Computed values

Task: estimate the DFT-PBEsol result for fcc Cu Σ7 (321)[$\bar{1}$11] symmetrical tilt boundary containing Al (1 solute atom per 0.96 nm²) (remark: the same calculation in r2SCAN missed its lab check).
Answer: segregation energy from a substitutional site in bulk Cu (negative if bound) (most stable site) -0.18 eV